DFT results

Calculations on Li2MgZnN2 in R3m with LDA yield a calculated E_g of 1.48 eV.

Calculations on SrMg4Sc in F-43m (+2.4% uniaxial strain along [110]) with HSE yield a calculated E_g of 0.00 eV.

Calculations on Na3LiSr2O4 in Cm (-1% biaxial strain in the (100) plane) with LDA yield a calculated E_g of 2.81 eV.

With HSE, we obtain for In4GaP3As2 in R3m (+1.5% uniaxial strain along [11-20]) a calculated E_g of 0.63 eV.

Calculations on LiTlCd2F4Cl2 in I4mm (at 1 GPa) with HSE yield a calculated E_g of 3.39 eV.

With TM, we obtain for ScGaAlN3 in P3m1 (-0.75% biaxial strain in the (0001) plane) a calculated E_g of 1.35 eV.

Calculations on FeB in Pnma (on the lattice of VB) with OFR2 yield a calculated E_g of 0.00 eV. Experiment gives unstrained FeB (Pnma) a band gap of 0 eV (a metal, no gap).

Calculations on LaNiRuSi2 in I-4m2 (on the lattice of LaNiRuGe2) with HSE yield a calculated E_g of 0.00 eV.